DFT results

HSE06@PBE predicts that Sr2SnS4 (space group Ama2) (+1.2% biaxial strain in the (010) plane) has a computed band-gap energy of 3.47 eV.